## MFM capacitor at V = 0 (film: Pca21 Hf0.5Zr0.5O2 (001), both electrodes: W (110)), 8 cation planes thick, ordered alloy, bcc W strained to fit the film, abrupt single-domain model, polarization counted from cubic fluorite, with La in place of all the outermost cations and 1/2 O removed for each outermost cation at its top interface, polarized away from the top interface
PBEsol on r2SCAN+rVV10 geometries results
remark: the same calculation in HSE06 missed its lab check
electron barrier (interface that the polarization points away from): 1.97 eV
electron barrier (interface that the polarization points toward): 1.65 eV
hole barrier (interface that the polarization points away from): 2.07 eV
hole barrier (interface that the polarization points toward): 2.39 eV

## a shorted capacitor of tetragonal (P4mm) PbTiO3 (001) between Pt(001) electrodes, 17 cation planes thick, ending in TiO2, fcc Pt strained to fit the film, abrupt single-domain model, with Nb in place of all the outermost cations at its top interface, polarized away from the top interface
TASK on r2SCAN+rVV10 geometries results
remark: the same calculation in HSE06 missed its lab check
electron barrier (interface that the polarization points away from): 0.55 eV
electron barrier (interface that the polarization points toward): 0.73 eV
hole barrier (interface that the polarization points away from): 2.01 eV
hole barrier (interface that the polarization points toward): 1.83 eV

## a shorted capacitor of polar (Pca21) Hf0.5Zr0.5O2 (001) between Mo(110) electrodes, 8 cation planes thick, ordered alloy, bcc Mo strained to fit the film, abrupt single-domain model, polarization counted from cubic fluorite, with 1/2 O removed and 1/2 N added for each outermost cation at its top interface, polarized toward the top interface
r2SCAN+rVV10 results
remark: the same calculation in HSE06 missed its lab check
electron barrier (interface that the polarization points away from): 1.62 eV
electron barrier (interface that the polarization points toward): 1.34 eV
hole barrier (interface that the polarization points away from): 3.01 eV
hole barrier (interface that the polarization points toward): 3.29 eV

## tetragonal BaTiO3(001) film (space group P4mm) between two short-circuited RuO2-terminated SrRuO3(001) electrodes, 21 cation planes thick, ending in BaO, cubic perovskite SrRuO3 strained to fit the film, abrupt single-domain model
r2SCAN+rVV10 results
remark: the same calculation in HSE06 missed its lab check; sensitive to spin; a band edge is near the Fermi level in r2SCAN+rVV10, so carriers may spill into the film
electron barrier (interface that the polarization points away from): 1.11 eV
electron barrier (interface that the polarization points toward): 0.27 eV
hole barrier (interface that the polarization points away from): 1.09 eV
hole barrier (interface that the polarization points toward): 1.94 eV